First-principles data

F-43m GaSb(110) on R-3 CaSnO3(01-12) | r2SCAN+rVV10 with HSE06 band edges | valence band offset of GaSb with respect to CaSnO3: 3.58 eV | conduction band offset of GaSb with respect to CaSnO3: -0.607 eV
hexagonal WS2(0001) with a hexagonal Sm(0001) overlayer | r2SCAN+rVV10 (remark: this method failed a lab check: work of separation) | W_sep: 1.37 J m⁻²
fcc Ag(100) contact on thortveitite-type In2Si2O7(110) | r2SCAN+rVV10 with HSE06 band edges (remark: this method failed a lab check: a barrier's change between two metals on one substrate) | Φ_Bn: 1.09 eV | Φ_Bp: 3.69 eV
cubic GaN(110) covered by hexagonal Li3As(10-10) | r2SCAN+rVV10 with HSE06 band edges | valence band offset of Li3As with respect to GaN: 1.69 eV | conduction band offset of Li3As with respect to GaN: -0.234 eV
Pm-3m YB6(111) on P63/mmc Hf(0001), fit 2 | r2SCAN+rVV10 | W_sep: 3.73 J m⁻² | closest atomic contact across the interface: 2.37 Å | work function difference (YB6 minus Hf): -0.204 eV
stannite Cu2CdSnTe4(001) with a cubic TiN(100) overlayer | r2SCAN+rVV10 | closest atomic contact across the interface: 1.93 Å | interfacial dipole: -1.41 eV
Pt(111)/tetragonal zirconia-type HfO2(101) stack | r2SCAN+rVV10 with HSE06 band edges | Φ_Bn: 3.25 eV; vs lab value: Pt on HfO2: Schottky barrier for electrons = 3.3 eV (film, from band gap minus valence band offset, XPS)
DyAlCO [P6_3mc] | DFT-r2SCAN | rigidity modulus: 108 GPa | Young's modulus: 267 GPa